Calculated properties

| formula | case | theory | remark | Arrhenius activation energy Ea with the adsorbed state as initial state, T = 250 °C [eV] | log10 of the first-order rate constant for reaction of the adsorbed species, in s⁻¹, at 250 °C | log10 of the reverse rate constant in s⁻¹ at 250 °C | log10 of the probability of reaction per gas-surface collision at 250 °C |
|---|---|---|---|---|---|---|---|
| amorphous SiO2 with 4.1 OH/nm² | reaction [C4H9O3P]H* + Hf(MeCp)2Me(OMe) → [C4H9O3P]Hf(MeCp)2(OMe)* + CH4 (Hf(MeCp)2Me(OMe) = methoxo(methyl)bis(methylcyclopentadienyl)hafnium) at a full inhibitor layer of butylphosphonic acid (bound by BuPO3H2 + OH* → PC4H10O3* + H2O; 3.4 per nm²), less one molecule per cell,, 1.45 nm² cell, gas at 10 Pa | transition-state theory on ωB97M-V//r²SCAN+rVV10 | not checked against measurements; from a constrained structure, not a true saddle; one patch of a glass that a learned potential made; the slab has a lower form; the true top may be higher; with estimated vibrations | 0.48 | 6.5 | -7.1 | -3.7 |